## Cu (Fm-3m), adsorbed atomic N on the (111) surface, unreconstructed, with the A step (close-packed, with a square microfacet), on the vicinal (557) surface with terraces 12.4 Å wide, one N per 7.6 Å of step, with N in the terrace's middle, in an hcp hollow, bonded to 3 Cu of the terrace
r²SCAN+rVV10 on rescaled PBEsol geometries results
remark: not checked against measurements
relative energy ΔE with respect to the most favorable terrace site: 0.11 eV